Computed values

alumina in R-3, (11-20) surface, film thickness 4.8 Å
functional: LDA
VBM depth below vacuum: 7.42 eV

BSbO4 in I-4, (100) surface, film thickness 12.0 Å
functional: PBEsol
VBM depth below vacuum: 6.60 eV

Ca2SeTe in R3m, (11-20) surface, film thickness 9.5 Å
functional: r2SCAN
theoretical electronic band gap: 2.91 eV

RbTlTe in Pnma, (010) surface, 10.2 Å film
functional: PBEsol
mean nearest-neighbor separation: 3.240 Å
film thickness (nucleus to nucleus): 7.859 Å
separation of the closest pair of atoms: 3.016 Å

SrFe2O3 in Cmmm, (100) surface, film thickness 5.8 Å
functional: revPBE
remark: doubtful: it includes the strain energy of another functional's geometry
surface energy: 0.54 J m⁻²

Hf5ZrC6 in C2/m, v_Hf^× defect (site 1 of 3), pure-element reservoirs, 24-atom supercell
functional: PBEsol
defect formation enthalpy ΔHf: 9.95 eV

α-quartz beryllium fluoride, (0001) surface, film thickness 10.6 Å
functional: r2SCAN
theoretical electronic band gap: 7.96 eV

Bi2Sb2As3Br3 in Cm, two-dimensional crystal, 1L
functional: PBE+D3(BJ)
enthalpy of formation: -0.18 eV per atom